First-principles data

At the HSE06 level, Co2Ge2Ni3Ru3Si6 [P1, No. 1] (remark: doubtful: it includes the strain energy of another functional's geometry) shows an energy of mixing from CoNi3GeSi3 and CoRu3GeSi3 in the R3 structure of -16.03 meV/atom.